Computed values

- Zn3CdSnSiO8 (space group R3m): DFT (PBE) (remark: doubtful) orientationally averaged effective hole mass (harmonic average) 2.138 m_e